## bare TiN(100) surface, Mo(CO)6 adsorbed on a full inhibitor layer of acetylacetone (enol) (bound by Hacac → C5H7O2* + ½ H2; 3.4 per nm²), surface cell area 1.78 nm², p = 10 Pa
transition-state theory on optB88-vdW//r2SCAN+rVV10 results
remark: not checked against measurements; its electronic state is in doubt; with estimated vibrations
log10 of the equilibrium fractional coverage by the intact molecule, ignoring reactions (250 °C): -8.5

## hydroxylated monoclinic HfO2(-111), with 2.3 terminal OH and 2.3 bridging OH per nm², bis(ethylcyclopentadienyl)ruthenium adsorbed, 1.31 nm² cell, gas at 10 Pa
transition-state theory on HSE06-D3(BJ)//r2SCAN+rVV10 results
remark: not checked against measurements
log10 of the equilibrium fractional coverage by the intact molecule, ignoring reactions (250 °C): -2.3

## a-Al2O3 with an OH site density of 7.2 sites/nm², bis(acetylacetonato)dioxomolybdenum adsorbed on a full inhibitor layer of acetylacetone (enol) (bound by Hacac + OH* → C5H7O2* + H2O; 3.6 per nm²), surface cell area 1.11 nm², p = 10 Pa
transition-state theory on rev-vdW-DF2//r2SCAN+rVV10 results
remark: not checked against measurements; crowded by its periodic images; one patch of a glass that a learned potential made; the slab has a lower form; with estimated vibrations
log10 of the equilibrium fractional coverage by the intact molecule, ignoring reactions (250 °C): -8.7

## bare cobalt(0001), bis(ethylbenzene)molybdenum adsorbed, surface cell area 1.47 nm², p = 10 Pa
transition-state theory on rev-vdW-DF2//r2SCAN+rVV10 results
remark: this method missed its lab check on desorption; a structure isn't fully relaxed; the adsorbed molecule has a nearly broken bond
log10 of the equilibrium fractional coverage by the intact molecule, ignoring reactions (250 °C): 0.0

## bare Cu(111), bis(ethylcyclopentadienyl)ruthenium adsorbed on a full inhibitor layer of 1,2-ethanedithiol (bound by ethanedithiol → C2H5S2* + ½ H2; 6.1 per nm²), 1.48 nm² cell, gas at 10 Pa
transition-state theory on r2SCAN+rVV10 results
remark: not checked against measurements; with estimated vibrations
log10 of the equilibrium fractional coverage by the intact molecule, ignoring reactions (250 °C): -8.1

## H-terminated Si(110) (one H per top-layer Si atom), RuO4 adsorbed, surface cell area 1.25 nm², p = 10 Pa
transition-state theory on rev-vdW-DF2//r2SCAN+rVV10 results
remark: not checked against measurements; a lower, reacted state exists; an electron probably moves on adsorption
log10 of the equilibrium fractional coverage by the intact molecule, ignoring reactions (250 °C): -8.6

## a-SiO2 with an OH site density of 4.1 sites/nm², bis(1-dimethylamino-2-propoxo)copper adsorbed on a full inhibitor layer of (dimethylamino)trimethylsilane (bound by SiMe3(NMe2) + H* → SiC3H9* + C2H7N; 2.8 per nm²), less one molecule per cell,, surface cell area 1.45 nm², p = 10 Pa
transition-state theory on r2SCAN+rVV10 results
remark: not checked against measurements; one patch of a glass that a learned potential made; the slab has a lower form; with estimated vibrations
log10 of the equilibrium fractional coverage by the intact molecule, ignoring reactions (250 °C): -5.3

## bare molybdenum(110), MoF6 adsorbed on a full inhibitor layer of butanethiol (bound by BuSH → C4H9S* + ½ H2; 5.9 per nm²), surface cell area 1.54 nm², p = 10 Pa
transition-state theory on rev-vdW-DF2//r2SCAN+rVV10 results
remark: not checked against measurements; each molecule is taken to wait as the bound ion; the adsorbed precursor is ionized, so this holds only at about one per cell; with estimated vibrations
log10 of the equilibrium fractional coverage by the intact molecule, ignoring reactions (400 °C): -2.7

## 0.25 ML O(hcp)/Ru(0001) in the (2×2) phase, tetrakis(dimethylamido)hafnium adsorbed on a full inhibitor layer of aniline (bound by aniline → C6H6N* + ½ H2; 4.0 per nm²), surface cell area 1.76 nm², p = 10 Pa
transition-state theory on r2SCAN+rVV10 results
remark: not checked against measurements; with estimated vibrations
log10 of the equilibrium fractional coverage by the intact molecule, ignoring reactions (250 °C): -9.2

## bare tungsten(110), dimethylbis(methylcyclopentadienyl)hafnium adsorbed on a full inhibitor layer of aniline (bound by aniline → C6H6N* + ½ H2; 2.7 per nm²), less one molecule per cell,, surface cell area 1.48 nm², p = 10 Pa
transition-state theory on rev-vdW-DF2//r2SCAN+rVV10 results
remark: not checked against measurements; with estimated vibrations
log10 of the equilibrium fractional coverage by the intact molecule, ignoring reactions (250 °C): -5.6

## amorphous MoO3 slab with a surface OH density of 4.1 per nm², modeling the native oxide on molybdenum, MoO2Cl2 adsorbed on a full inhibitor layer of bis(dimethylamino)dimethylsilane (bound by SiMe2(NMe2)2 + H* → SiC4H12N* + C2H7N; 2.0 per nm²), surface cell area 1.46 nm², p = 10 Pa
transition-state theory on optB88-vdW//r2SCAN+rVV10 results
remark: not checked against measurements; one patch of a glass that a learned potential made; with estimated vibrations
log10 of the equilibrium fractional coverage by the intact molecule, ignoring reactions (400 °C): -8.5

## bare C54-TiSi2(001), H2O adsorbed on a full inhibitor layer of butanethiol (bound by BuSH → C4H9S* + H*; 5.1 per nm²), 1.57 nm² cell, gas at 10 Pa
transition-state theory on rev-vdW-DF2//r2SCAN+rVV10 results
remark: r2SCAN+rVV10 missed its lab check on layers' densities and losses; the slab has a lower form
log10 of the equilibrium fractional coverage by the intact molecule, ignoring reactions (250 °C): -9.7

## amorphous Ta2O5 with 4.7 OH per nm², MoCl5 adsorbed on a full inhibitor layer of trimethoxy(propyl)silane (bound by Si(nPr)(OMe)3 + H* → SiC5H13O2* + CH4O; 1.6 per nm²), 1.27 nm² cell, gas at 10 Pa
transition-state theory on rev-vdW-DF2//r2SCAN+rVV10 results
remark: not checked against measurements; one patch of a glass that a learned potential made; the slab has a lower form; with estimated vibrations
log10 of the equilibrium fractional coverage by the intact molecule, ignoring reactions (400 °C): -6.2

## Ru(0001) surface covered by disordered RuO2 with 3.8 OH/nm² (Ru native-oxide model), bis(ethylcyclopentadienyl)ruthenium adsorbed on a full inhibitor layer of pyridine (bound by pyridine → pyridine*; 1.9 per nm²), surface cell area 1.57 nm², p = 10 Pa
transition-state theory on r2SCAN+rVV10 results
remark: not checked against measurements; one patch of a glass that a learned potential made; the reference layer relaxed to a lower form; with estimated vibrations
log10 of the equilibrium fractional coverage by the intact molecule, ignoring reactions (250 °C): -4.0

## amorphous WO3 with 4.1 OH per nm² (a model of tungsten's native oxide), carrying the product of O-H* + MoCl5 → O-MoCl4* + HCl, H2 adsorbed, 1.46 nm² cell, gas at 10 Pa
transition-state theory on rev-vdW-DF2//r2SCAN+rVV10 results
remark: not checked against measurements; one patch of a glass that a learned potential made; the precursor's own reaction is doubtful
log10 of the equilibrium fractional coverage by the intact molecule, ignoring reactions (250 °C): -6.7

## wurtzite CoO(0001) with 5.7 bridging OH per nm² (a model of cobalt's native oxide), tetrakis(dimethylamido)hafnium adsorbed on a full inhibitor layer of 3-hexyne (bound by hexyne + H* → C6H11*; 2.8 per nm²), 1.40 nm² cell, gas at 10 Pa
transition-state theory on optB88-vdW//r2SCAN+rVV10 results
remark: not checked against measurements; this method nearly closes the oxide's gap; with estimated vibrations
log10 of the equilibrium fractional coverage by the intact molecule, ignoring reactions (250 °C): -8.3

## β-Si3N4(0001) functionalized with Si-H (6.0 nm⁻²) and NH (6.0 nm⁻²), MoF6 adsorbed, surface cell area 1.50 nm², p = 10 Pa
transition-state theory on rev-vdW-DF2//r2SCAN+rVV10 results
remark: not checked against measurements; includes a rearrangement of the surface; the adsorbed molecule has a nearly broken bond
log10 of the equilibrium fractional coverage by the intact molecule, ignoring reactions (250 °C): -1.7

## bare TiC(100), tetrakis(dimethylamido)hafnium adsorbed on a full inhibitor layer of butanethiol (bound by BuSH → C4H9S* + H*; 2.5 per nm²), 1.21 nm² cell, gas at 10 Pa
transition-state theory on rev-vdW-DF2//r2SCAN+rVV10 results
remark: not checked against measurements; with estimated vibrations
log10 of the equilibrium fractional coverage by the intact molecule, ignoring reactions (250 °C): -8.2

## bare Pt(111), bis(2,4-dimethylpentadienyl)ruthenium adsorbed, 1.07 nm² cell, gas at 10 Pa
transition-state theory on optB88-vdW//r2SCAN+rVV10 results
remark: not checked against measurements; its electronic state is in doubt; the adsorbed molecule has a nearly broken bond
log10 of the equilibrium fractional coverage by the intact molecule, ignoring reactions (250 °C): 0.0

## amorphous InGaZnO4 with 6.9 OH per nm², (cyclopentadienyl)tris(dimethylamido)hafnium adsorbed, 1.16 nm² cell, gas at 10 Pa
transition-state theory on ωB97M-V//r2SCAN+rVV10 results
remark: not checked against measurements; one patch of a glass that a learned potential made; the slab has a lower form
log10 of the equilibrium fractional coverage by the intact molecule, ignoring reactions (250 °C): 0.0